Simulation summary

Measurements on ZnMoO4 (P-1) find a density of 4.34 g/cm³. Within DFT (r2SCAN), monoclinic zinc molybdenum oxide (ZnMoO4) in P21/c, #14 is found to have a shear modulus of 23.6 GPa, a Young's modulus of 61.8 GPa, a Poisson ratio of 0.31, a density of 4.47 g/cm³, a hydrostatic bulk modulus of 52.2 GPa and a universal anisotropy index of 0.63. Within r2SCAN+rVV10, YTe in P-6m2 is found to have a resistivity times mean free path along worst axis of 44.9 ×10⁻¹⁶ Ω m² and a spin polarisation of current of 3 %. PbEu2SnTe4 in P4/mmm was studied in r2SCAN+rVV10, where its mean Bader charge (Pb) equals 0.74 e, its mean Bader charge (Eu) equals 1.42 e, its mean Bader charge (Sn) equals 0.70 e and its mean Bader charge (Te) equals -1.07 e. Within DFT (r2SCAN), orthorhombic NiSeSn in Pca21, #29 is found to have a plasma frequency of 1.08 eV, a rms Fermi velocity of 2.56 ×10⁵ m/s, a resistivity times mean free path of 113 ×10⁻¹⁶ Ω m², a lowest plasma frequency of 0.84 eV, a highest plasma frequency of 1.39 eV and a resistivity times mean free path along best axis of 72.4 ×10⁻¹⁶ Ω m².